Simulation summary

We ran r²SCAN+rVV10 on monoclinic SnVSe4 (space group C2/m) and found that its band centre from the Fermi level (filled shells, Se 4p) is -2.56 eV. We ran r²SCAN on tetragonal La2CoAgZn (space group P4/mmm) and found that its bulk modulus is 57 GPa. We ran r²SCAN on L12 PaIr3 and found that its elastic constant (C11) is 444 GPa, its elastic constant (C12) is 191 GPa and its elastic constant (C44) is 147 GPa. We ran r²SCAN on tetragonal La2Rh4GeP3 (space group P-4m2) and found that its states at the Fermi level per eV per atom of its element (La 5d) is 0.64, its states at the Fermi level per eV per atom of its element (La 4f) is 0.093, its states at the Fermi level per eV per atom of its element (Rh 4d) is 0.62, its states at the Fermi level per eV per atom of its element (Ge 4s) is 0.077, its states at the Fermi level per eV per atom of its element (Ge 4p) is 0.33 and its states at the Fermi level per eV per atom of its element (P 3p) is 0.36. When orthorhombic Rb2FeSe2 (space group Ibam) is calculated with r²SCAN+rVV10, the net magnetic moment is 0.0 μB/atom. When orthorhombic YBi2IrO8 (space group Cmmm) is calculated with r²SCAN, the sizes of spin moments (with spin-orbit coupling, Ir) is 0.61 μB. When CoNi4Ir2 (space group C2/m) is calculated with r²SCAN, the mean Bader basin volume (Co) is 9.6 Å³, the mean Bader basin volume (Ni) is 10.4 Å³ and the mean Bader basin volume (Ir) is 15.9 Å³. We ran r²SCAN+rVV10 on orthorhombic PuBr2Cl2 (space group Cmmm) and found that its mean Bader charge (Pu) is 2.13 e, its mean Bader charge (Br) is -0.52 e and its mean Bader charge (Cl) is -0.54 e.